Q: What does PBEsol give for PbCd3Se4 [Pm]?
A: The energy of formation is -0.5 eV per atom.

Task: estimate the WC result for trigonal Ag2Ni3Co5 [P3m1] (remark: doubtful: it includes the strain energy of another functional's geometry).
Answer: energy of formation 0.2 eV per atom

Task: estimate the r2SCAN-L result for rhombohedral IrPd3Yb2 [R-3m].
Answer: energy of formation -0.8 eV per atom

Task: estimate the PBEsol result for ErSnGe [Cmcm].
Answer: energy of formation -0.6 eV per atom

Q: What does r2SCAN+SOC give for orthorhombic ordered Ga0.4Al0.6As0.8Sb0.2 [Imm2] (remark: doubtful: it includes the strain energy of another functional's geometry)?
A: The energy of formation is -0.5 eV per atom.

Q: What does r2SCAN give for rhombohedral Mg2AlSbO6 [R3]?
A: The energy of formation is -2.6 eV per atom.

Q: What does MACE-MPA-0 (machine-learned potential) give for monoclinic ordered LaP0.8Sb0.2 [C2/m]?
A: The energy of formation is -1.5 eV per atom.

Task: estimate the PET-OMat-S+D3(BJ) (machine-learned potential) result for monoclinic Al4GaInP2Sb4 [Cm].
Answer: energy of formation -0.2 eV per atom

Q: What does PET-OMat-S (machine-learned potential) give for SrRh2Ga2 [I4/mmm]?
A: The energy of formation is -0.7 eV per atom.

Q: What does SevenNet-l3i5 (machine-learned potential) give for triclinic ordered NaInAs0.75P0.25 [P1]?
A: The energy of formation is -0.4 eV per atom.

Q: What does optB88-vdW give for monoclinic TiPt3TeSe7 [Cm]?
A: The energy of formation is -0.5 eV per atom.

Task: estimate the PBEsol result for tetragonal Al2InTi3 [P4/mmm].
Answer: energy of formation -0.3 eV per atom

Q: What does TM give for tetragonal Ru5NbSi4 [P4/mmm] (remark: doubtful: it includes the strain energy of another functional's geometry)?
A: The energy of formation is -0.7 eV per atom.

Q: What does LDA give for orthorhombic Au3Rh2NiAg6 [Cmmm] (remark: doubtful: it includes the strain energy of another functional's geometry)?
A: The energy of formation is 0.2 eV per atom.

Q: What does r2SCAN give for KRbMnF5 [Pmmm]?
A: The energy of formation is -3.0 eV per atom.

Q: What does PBEsol give for cubic Al2Ta3C [P4132]?
A: The energy of formation is -0.5 eV per atom.